DFT results

[HSE06] α-aluminium oxide (space group No. 167), C atom occupying an Al lattice site, charge +3, spin 1, about C1 symmetry, nucleus: Al with 6 O at 1.83 to 1.99 Å, 1.88 Å from the atom with the most spin: quadrupole coupling eQVzz/h of ²⁷Al = -2.23 MHz, field-gradient asymmetry η = 0.76, net spin on the atom (in its Voronoi cell) = -0.009 electrons, net s spin on the atom (in its PAW sphere) = -0.003 electrons, net p spin on the atom (in its PAW sphere) = -0.005 electrons, net d spin on the atom (in its PAW sphere) = -0.002 electrons